We ran DFT (PBEsol) on the (111) surface of cubic Ag2O in Pn-3m (8.1 Å film) and found that its IP is 5.14 eV. We ran r2SCAN meta-GGA on the tetragonal InBiGaAlSb4(100) surface in I-4 (6.4 Å thick film) and found that its IP is 4.96 eV. When the rhombohedral CdSnAs2(11-20) surface in R-3m (4.0 Å thick film) is calculated with DFT (PBEsol), the IP is 5.08 eV. When a two-dimensional (2D) nanosheet of tetragonal CdTeMoO6 in P-421m (layer count 2) is calculated with rev-vdW-DF2, the IP is 8.21 eV. Experimentally, ZnSe (F-43m) has an ionisation energy of 6.7 eV (sum of band gap and electron affinity). When the wurtzite ZnSe(11-20) surface (4.0 Å thick film) is calculated with WC, the IP is 6.00 eV. When the anatase HfO2(110) surface (7.0 Å thick film) is calculated with HSE06@PBE, the IP is 7.14 eV. When the orthorhombic HfTiO4(010) surface in P21212 (7.6 Å thick film) is calculated with TPSS, the IP is 6.48 eV. We ran HSE06@PBE on the monoclinic Be3ZnSTeSe2(010) surface in Cm (11.4 Å thick film) and found that its IP is 6.36 eV. We ran DFT (PBEsol) on the (10-11) surface of ilmenite CdTiO3 in R-3 (13.0 Å film) and found that its IP is 6.26 eV. When the tetragonal Sr2GaTaO6(100) surface in I4/m (5.5 Å thick film) is calculated with HSE03, the IP is 5.76 eV. We ran DFT (PBE) on the rhombohedral Ge3C(11-20) surface in R3m (7.3 Å thick film) and found that its IP is 4.25 eV. We ran r²SCAN+rVV10 on a sheet of PbSnI6 in R3 (1 layer) and found that its IP is 6.41 eV. We ran DFT (PBEsol) on neutral antisite Se on the S sublattice (next to 2 Bi and 4 Sc) in a sheet of ScBiSSeTe (calculated in a cell of 20 atoms) (remark: doubtful) and found that its IP is 5.51 eV. In the lab, the (110) surface of InSb (F-43m) shows an ionisation energy of 4.77 eV (single crystal, (110) face, photoelectric threshold). We ran DFT (PBEsol) on the zinc-blende InSb(110) surface (9.2 Å thick film) and found that its IP is 4.58 eV. We ran DFT (PBE) on the c-Si(001) surface (5.4-Å-thick slab passivated with hydrogen) and found that its IP is 5.39 eV. We ran DFT (PBE) on neutral antisite S on the Sn sublattice in a sheet of SnS2 (calculated in a cell of 36 atoms) and found that its IP is 6.93 eV.